CCSD(T) (PySCF, basis: cc-pV(T+d)Z) predicts that the Ga(CH$_3$) insertion step at the H$_3$C–GeH$_3$ bond has a reaction energy of -89.06 kJ/mol.
MP2 (PySCF, basis: jun-cc-pV(Q+d)Z) predicts that AlF insertion into H$_3$Si-F has a reaction energy of -119.64 kJ/mol.
MP2 (PySCF) gives the insertion of SiH(NH2) into H3Si-PH2 a reaction energy of -158.19 kJ/mol.
CCSD(T) (PySCF, basis: cc-pV(T+d)Z) predicts that the insertion of AlF into H3Si-SH has a reaction energy of -113.37 kJ/mol.
MP2 (PySCF, basis: jun-cc-pV(Q+d)Z) predicts that the insertion of Al(CH3) into H3C-SiH3 has a reaction energy of -116.64 kJ/mol.